Calculated properties

At the r²SCAN level, substitutional Cl (on Si) at the (101) twin interface in Strukturbericht C54 TiSi₂ (solute density 1.24 per nm², axis labels chosen so that a < b < c) (remark: not checked against measurements; the solute's site lies off the boundary plane) shows an energy of segregation from the same kind of site in bulk TiSi₂ to the most stable site (negative if bound) of 0.05 eV.